DFT results

SnCaO3 (Imma, orthorhombic) by r2SCAN50+SOC => calculated minimum direct band gap 7.470 eV
SnTi2Sr3O9 (P-3m1, trigonal) by GW (G0W0 from r2SCAN) => calculated minimum direct band gap 4.505 eV
ordered Sc0.5Ga0.25Al0.25N (P4/mmm, tetragonal), under an applied pressure of 2.5 GPa by HLE17 => calculated minimum direct band gap 1.220 eV
CaSrNBr (P63mc, hexagonal), in the unit cell of SrCaNI by v2-sregTM => calculated minimum direct band gap 2.048 eV
ordered PbS0.2Se0.6Te0.2 (R3m, rhombohedral) by TASK => calculated minimum direct band gap 1.333 eV
LiZnAs (F-43m), on the lattice of LiZnP by HSE => calculated minimum direct band gap 2.231 eV [lab value: unstrained LiZnAs (F-43m): band gap = 1.51 eV]
V2SrBa2O8 (R-3m, rhombohedral) by HSE => calculated minimum direct band gap 5.563 eV
GaYF6 (Fm-3m, cubic), (001) plane strained biaxially by +2%, remaining dimensions unchanged by r²SCAN => calculated minimum direct band gap 7.291 eV
PbSiO4 (P-421m, tetragonal) by HSE => calculated minimum direct band gap 1.666 eV
In3P2As (C222, orthorhombic) by WC (remark: doubtful: the gap is so narrow that the bands may be crossed or inverted) => calculated minimum direct band gap 0.120 eV
TaCu3S3Se (R3m, rhombohedral) by GW (G0W0 from r2SCAN) => calculated minimum direct band gap 3.017 eV
MgS2 (Pa-3, cubic), -2% (001) biaxial strain by evGW@r2SCAN => calculated minimum direct band gap 4.691 eV